Computed values

ordered Sn0.2Si0.8C (P3m1), V_Si^{0} (site 2 of 4), 30-atom cell by r2SCAN meta-GGA (remark: doubtful: the moment doesn't fit the electron count, so bands are partly filled on this k-mesh) => total magnetization of the cell 2.84 μ_B, largest single-site spin moment (m_max) 0.234 μ_B
SnPbAl4O8 (Pm) by revPBE => calculated band gap 3.7 eV
L12 MnNi3 (Pm-3m), (111) surface, 4.1 Å film by DFT (PBE) => electronic density of states near the Fermi level (within about 0.2 eV) 1.125 states/eV per atom, spin polarization ratio near the Fermi energy -55.95 %, largest single-site spin moment (m_max) 3.553 μ_B
WHf3Se8 (Pmm2), P substituting for Se (site 2 of 4), 1 in 16 by r2SCAN+D3(BJ) => electronic density of states near the Fermi level (within about 0.4 eV) 0.363 states/eV per atom
HfTiMo2Si4 (C2/m) by r2SCAN meta-GGA => unit-cell edge length a 12.73 angstrom, b 4.074 angstrom, c 4.761 angstrom, density ρ 7.197 g/cm^3, average nearest-neighbor distance ⟨dNN⟩ 2.530 angstrom, cell angle beta (conventional cell) 97.57 degrees
ordered Mg0.25Zn0.75O, (010) surface slab, about 8 Å thick ({110} on the underlying tetragonal axes), with Cu for the outermost Zn by DFT (PBE) => largest single-site spin moment (m_max) 0.231 μ_B
TiSnS3Se (P3m1), Ti_Sn^{0} (next to 6 S), 36-atom cell, from the pure elements by rVV10 => E_form -2.4 eV
In2AlPAs2 (Cm), (010) surface, 8.2 Å film by PBE+D3(BJ) (remark: doubtful: it includes the strain energy of another functional's geometry) => surface energy γ 0.8 J m-2
ordered AlP0.75As0.25 (Cm), (010) surface, 3.9 Å film by DFT (PBE) => calculated smallest direct gap 2.283 eV
BiSbTe3 (R3m), two-dimensional structure, 1 layer by SevenNet-0+D3(BJ) (machine-learned potential) => E_form -0.1 eV/atom
TaNb5O15 (P1) by SevenNet-0+D3(BJ) (machine-learned potential) => bulk modulus 103 GPa
indium mononitride (F-43m), Ge_In, 1 in 16 by r2SCAN meta-GGA => calculated highest occupied to lowest unoccupied eigenvalue gap 0.000 eV
ordered Na0.5Li0.5Ta0.5Nb0.5S3 (R3) by DFT (PBE) => density ρ 3.963 g/cm^3, average nearest-neighbor distance ⟨dNN⟩ 2.391 angstrom, unit-cell edge length a 6.523 angstrom, c 16.93 angstrom, mean Li–neighbor distance (6 nearest neighbors) 2.649 angstrom, mean Na–neighbor distance (6 nearest neighbors) 2.835 angstrom
ordered YSc0.5Al0.5N2 (R3m) by PET-OMAD-S (machine-learned potential) => bulk modulus 186 GPa
TiHfCN (P4/mmm), N_C^{0}, under -1% of biaxial strain in the (001) plane (on the ordered crystal's own axes), 32-atom cell by DFT (PBEsol) => average nearest-neighbor outward relaxation at the defect site 0.016 angstrom, maximum host-atom displacement 0.030 angstrom
Ge3N4 (I-43d), C substituting for N, 1 in 16 by DFT (PBEsol) => total magnetization of the cell 1 μ_B, largest single-site spin moment (m_max) 0.398 μ_B
anticotunnite sodium monosulfide, (001) surface, 8.3 Å film by PET-OMat-S (machine-learned potential) => surface energy γ 0.3 J m-2
ordered In0.6Al0.4P (R3m), (11-20) surface, 6.1 Å film by DFT (PBEsol) => ionisation energy 5.5 eV
ordered PbGe0.5Si4.5C6 (P3m1) by PET-MAD-S 1.6 (machine-learned potential) => Voigt–Reuss–Hill shear modulus 145.9 GPa, Young's modulus E in the Hill approximation 350.5 GPa, highest zone-center phonon frequency of the computed cell 831.7 cm^-1, enthalpy of mixing ΔH_mix from the P-43m end members PbSi3C4 and GeSi3C4 3.974 meV atom⁻¹, Voigt-Reuss-Hill Poisson ratio ν_VRH 0.201, longitudinal wave velocity of the polycrystalline aggregate 8.619 km s⁻¹
HfZrTaSe6, V_Se^{0} (next to 2 Ta and 1 Zr) in a sheet, 27-atom cell by r2SCAN meta-GGA => electronic density of states near the Fermi level (within about 0.4 eV) 0.331 states/eV per atom
ordered W0.5Mo0.5Si2 (Cmme), (110) surface, 5.9 Å film by DFT-LDA => electronic density of states near the Fermi level (within about 0.2 eV) 0.434 states/eV per atom
rutile SnO2 (P42/mnm), (100) surface, 11.9 Å film by PW91 => calculated band gap 1.5 eV [expt.: bulk SnO2 (P42/mnm): band gap 3.5 eV (approximate)]
SnSb2Te4, In substituting for Sn in a sheet, 1 in 4 by DFT-LDA => unit-cell edge length a 4.264 angstrom, thickness t measured between outermost atomic centres 10.94 angstrom, doped-site bond distance d_avg, averaged over the 6 nearest neighbours 3.055 angstrom, relative variation of the area per atom 0.017 %
Nb2Se3 (P-1) by GFN1-xTB (tight binding) => electronic density of states near the Fermi level (within about 0.4 eV) 1.284 states/eV per atom
rocksalt sodium hydride, Al_Na, 1 in 16 by r2SCAN meta-GGA => calculated maximum gap around the Fermi energy 1.859 eV, calculated highest occupied to lowest unoccupied eigenvalue gap 1.859 eV
ordered Zr0.25Ti0.75Si (Pmmm) by DFT (PBEsol) => electronic density of states near the Fermi level (within about 0.4 eV) 0.571 states/eV per atom
Hf2CN (R-3m), neutral Hf vacancy (next to 6 C), 32-atom cell by DFT (PBE) => electronic density of states near the Fermi level (within about 0.4 eV) 0.181 states/eV per atom
LiBC5 (Amm2), (010) surface, 11.5 Å film by RPBE => calculated smallest direct gap 1.146 eV
VSnSe4 (P2/m) by PBE+D3(BJ) => V/N 22 A^3/atom
fcc calcium metal, (110) surface, 7.8 Å film by DFT (PBEsol) => electronic density of states near the Fermi level (within about 0.2 eV) 1.285 states/eV per atom
zinc-blende AlP (F-43m), neutral P vacancy, 54-atom cell by DFT (PBE) (remark: doubtful: the moment doesn't fit the electron count, so bands are partly filled on this k-mesh) => total magnetization of the cell 0.750 μ_B, largest single-site spin moment (m_max) 0.035 μ_B
In2Ga3AlSbAs5 (Cm), Ge_In (next to 2 As and 2 Sb), 1 in 6 by r2SCAN+D3(BJ)-ATM+SOC (remark: doubtful: it includes the strain energy of another functional's geometry) => substitution energy E_sub 0.8 eV